First-principles data

CrCuO2 (space group C2/m, #12), Sc replacing Cr, 1-in-8 replacement by DFT (PBEsol) -> lattice constant a 5.030 Å, lattice constant b 2.981 Å, lattice constant c 5.962 Å, mean distance from the doped site to its 6 nearest neighbours 2.083 Å, change in volume per atom 2.483 %
CsBrF4 (space group Immm, #71) by DFT (PBEsol) -> lattice constant a 5.598 Å, lattice constant b 6.934 Å, lattice constant c 12.19 Å